## LiCa3NbN4 in P-1, gap: HSE06, wavelength: 800, thickness: 500
r2SCAN with independent particles and HSE06's gap, at 800 nm results
refractive index at 800 nm (for photon energies below the direct gap): 2.37
birefringence Δn at 800 nm for a photon energy below the direct gap: 0.128